| crystal | symmetry | case | theory | result |
|---|---|---|---|---|
| CdSiAs2 | I-42d | temperature: 300, grain: 50 | Boltzmann equation in PET-MAD, on a structure that the potential relaxed and DFT didn't | mean lattice thermal conductivity at 300 K by the Boltzmann equation in a learned potential 8.54 W/(m K); lattice thermal conductivity in its best direction at 300 K by the Boltzmann equation in a learned potential 8.72 W/(m K); lattice thermal conductivity in its worst direction at 300 K by the Boltzmann equation in a learned potential 8.17 W/(m K); ratio of the best direction's lattice thermal conductivity to the worst's at 300 K by the Boltzmann equation in a learned potential 1.07; mean lattice thermal conductivity with one isotope of each element at 300 K by the Boltzmann equation in a learned potential 8.67 W/(m K); mean width of the phonons, as a share of their frequency, at 300 K by the Boltzmann equation in a learned potential 0.90 % |
| Hf3Ru3SiAs2 | P-62m | - | r2SCAN meta-GGA | volume 15.8 Å³/atom |
| La5Ni4C4 | I-4m2 | - | r2SCAN meta-GGA | formation energy -0.30 eV/atom |
| Bi2Ti2O7 | P21 | temperature: 300 | HSE06 hybrid DFT | lattice thermal conductivity in its best direction at 300 K by the Boltzmann equation in HSE06 1.82 W/(m K); mean lattice thermal conductivity with one isotope of each element at 300 K by the Boltzmann equation in HSE06 1.34 W/(m K); share of the heat-carrying phonons' scattering that is by four-phonon collisions at 300 K by the Boltzmann equation in HSE06 15.6 %; free path beyond which half of the heat is carried at 300 K by the Boltzmann equation in HSE06 8.2 nm; lattice thermal conductivity along a at 300 K by the Boltzmann equation in HSE06 1.82 W/(m K); lattice thermal conductivity along b at 300 K by the Boltzmann equation in HSE06 1.15 W/(m K) |